First-principles data

When an O atom (neighbours In at 2.12 Å (which has 4 O), In at 2.15 Å (5 O), Zn at 2.15 Å (4 O); 2.22 Å from the defect) at an O vacancy (charge +2; the missing O was bonded to 1 In, 1 Ga and 1 Zn; nearest metals In at 1.8 Å, Zn at 2.1 Å, Ga at 2.5 Å, Zn at 2.8 Å and Zn at 3.1 Å) in a-InGaZnO4 at a low density of 5.24 g/cm³ (spectral broadening 1 eV, measured ZnO peak used as the energy calibration standard) is calculated with LAK with a full core hole on r2SCAN geometries (remark: not checked against measurements; a learned potential made the glass; includes a lasting rearrangement of the glass), the O K-edge absorption intensity at the top of peak 1 of 4 (as a cross section) is 1.02 Mb, the σ_peak (O K-edge, 2nd of 4 peaks) is 0.90 Mb, the O K-edge XANES peak cross-section (peak 3 of 4) is 0.79 Mb and the photoabsorption cross-section σ at O K-edge peak 4 of 4 is 0.48 Mb.